Computed values

r²SCAN+U gives KPb2UBr8 in P2/m an opposite-spin valence band edge below the VBM of 1.77 eV and an absolute difference between majority- and minority-spin CBM energies of 0.03 eV.
r2SCAN gives Na2Pt3O8 in C2/m an opposite-spin valence band edge below the VBM of 0.22 eV and an absolute difference between majority- and minority-spin CBM energies of 1.79 eV.